At the r2SCAN+rVV10 level, a-As$_{11}$Sb$_{10}$Se$_{79}$ (remark: a learned potential made the glass; this method failed its lab check; its conductivities tend to be low) shows a k$_{AF}$ (T = 600 K) of 0.137 W m⁻¹ K⁻¹.